Simulation summary

compound, system, theory, remark, result
aqueous reaction with reactants SiF(OSiH3)3 and H2O and products HF and Si(OH)(OSiH3)3, "1 mol dm⁻³ in pure water, undissociated forms, no explicit solvent", LC-ωPBE-D3(BJ)/SMD//B3LYP-D4, checked against only a few measurements; the continuum hydrates HF too weakly, change in Gibbs energy on reaction at 25 °C 30.3 kJ/mol
aqueous reaction with reactants HF and SiH(GeH3)3 and products SiHF(GeH3)2 and GeH4, "1 mol dm⁻³ in pure water, undissociated forms, no explicit solvent", PBE0-D3(BJ)/SMD//B3LYP-D4, checked against only a few measurements; the continuum hydrates HF too weakly, change in Gibbs energy on reaction at 25 °C -62.7 kJ/mol
aqueous reaction with reactants CH3C(O)OOH and Ge(GeH3)3(SiH2OH) and products CH3COOH and Ge(GeH3)3(OSiH2OH), "1 mol dm⁻³ in pure water, undissociated forms, no explicit solvent", PBE0-D3(BJ)/SMD//B3LYP-D4, checked against only a few measurements, change in Gibbs energy on reaction at 25 °C -418.8 kJ/mol
aqueous-phase conversion of H3PO4 and Si(OH)3(OAl(OH)2(H2O)) to Si(OH)3(OP(O)(OH)2) and Al(OH)3(H2O), "1 mol dm⁻³ in pure water, undissociated forms, no explicit solvent", ωB97M-V/C-PCM//B3LYP-D4, checked against only a few measurements, change in Gibbs energy on reaction at 25 °C 28.5 kJ/mol
HF + Si(OH)(NH2)2(N(SiH3)2) → SiF(OH)(NH2)2 + SiH3(NHSiH3) (in water), "1 mol dm⁻³ in pure water, undissociated forms, no explicit solvent", DLPNO-CCSD(T)/CBS//B3LYP-D4 plus ωB97M-V/SMD solvation, checked against only a few measurements; the continuum hydrates HF too weakly, change in Gibbs energy on reaction at 25 °C -81.9 kJ/mol
the aqueous reaction H2O + [Si(OH)3(OIn(OH)3)]⁻ → Si(OH)4 + [In(OH)4]⁻, "undissociated molecules at 1 mol/L in pure water, no explicit solvent", PBE0-D3(BJ)/SMD//B3LYP-D4, checked against only a few measurements, change in Gibbs energy on reaction at 25 °C 22.9 kJ/mol
aqueous reaction HF + H14Si9 (SMILES [SiH2]1[SiH]2[SiH2][SiH]3[SiH2][SiH]1[SiH2][SiH]3[SiH2]2) → H15FSi9 (SMILES F[SiH]1[SiH2][SiH]2[SiH2][SiH]([SiH3])[SiH2][SiH]1[SiH2]2), "1 mol dm⁻³ in pure water, undissociated forms, no explicit solvent", ωB97M-V/C-PCM//B3LYP-D4, checked against only a few measurements, change in Gibbs energy on reaction at 25 °C -68.0 kJ/mol
reaction in water with reactants H3PO4 and GaCl2(AsH2)(H2O) and products P(O)(OH)2(OGaCl2(H2O)) and AsH3, "1 mol dm⁻³ in pure water, undissociated forms, no explicit solvent", DLPNO-CCSD(T)/CBS//B3LYP-D4 plus ωB97M-V/SMD solvation, checked against only a few measurements, change in Gibbs energy on reaction at 25 °C -23.7 kJ/mol
the aqueous reaction H3PO4 + Zr(OH)3(OHf(OH)3) → P(O)(OH)2(OHf(OH)3) + Zr(OH)4, "undissociated molecules at 1 mol/L in pure water, no explicit solvent", ωB97M-V/SMD//B3LYP-D4, checked against only a few measurements, change in Gibbs energy on reaction at 25 °C -22.1 kJ/mol; electronic reaction energy -14.5 kJ/mol
aqueous reaction with reactants H2O and Ga(OH)2(AsH2)(H2O) and products AsH3 and Ga(OH)3(H2O), "1 mol dm⁻³ in pure water, undissociated forms, no explicit solvent", LC-ωPBE-D3(BJ)/SMD//B3LYP-D4, checked against only a few measurements, change in Gibbs energy on reaction at 25 °C -3.9 kJ/mol
aqueous reaction with reactants H2O2 and Si(OH)3(GeH3) and products H2O and Si(OH)3(OGeH3), "1 mol dm⁻³ in pure water, undissociated forms, no explicit solvent", LC-ωPBE-D3(BJ)/SMD//B3LYP-D4, checked against only a few measurements, change in Gibbs energy on reaction at 25 °C -463.4 kJ/mol
aqueous reaction with reactants HF and Si(OH)(CH2SiH3)3 and products SiH3(CH3) and SiF(OH)(CH2SiH3)2, "1 mol dm⁻³ in pure water, undissociated forms, no explicit solvent", PBE0-D3(BJ)/SMD//B3LYP-D4, checked against only a few measurements; the continuum hydrates HF too weakly, change in Gibbs energy on reaction at 25 °C -127.5 kJ/mol
aqueous reaction with reactants S(O)2(OH)(OOH) and Si(OH)2(SiH3)2 and products H2SO4 and Si(OH)2(SiH3)(OSiH3), "1 mol dm⁻³ in pure water, undissociated forms, no explicit solvent", ωB97M-V/C-PCM//B3LYP-D4, checked against only a few measurements, change in Gibbs energy on reaction at 25 °C -569.9 kJ/mol
aqueous reaction H3PO4 + Zn(OH)(OGa(OH)2(H2O))(H2O)2 → Zn(OH)(OP(O)(OH)2)(H2O)2 + Ga(OH)3(H2O), "1 mol dm⁻³ in pure water, undissociated forms, no explicit solvent", DLPNO-CCSD(T)/CBS//B3LYP-D4 plus ωB97M-V/SMD solvation, checked against only a few measurements, change in Gibbs energy on reaction at 25 °C -10.0 kJ/mol
conversion of Si(CH3)3(OSi(OH)3) and H2O into Si(OH)(CH3)3 and Si(OH)4 in water, "1 mol dm⁻³ in pure water, undissociated forms, no explicit solvent", PBE0-D3(BJ)/SMD//B3LYP-D4, checked against only a few measurements, change in Gibbs energy on reaction at 25 °C 6.3 kJ/mol
the aqueous reaction H3PO4 + Sc(OH)2(OSc(OH)2(H2O))(H2O) → Sc(OH)2(OP(O)(OH)2)(H2O) + Sc(OH)3(H2O), "undissociated molecules at 1 mol/L in pure water, no explicit solvent", LC-ωPBE-D3(BJ)/SMD//B3LYP-D4, checked against only a few measurements, change in Gibbs energy on reaction at 25 °C -23.9 kJ/mol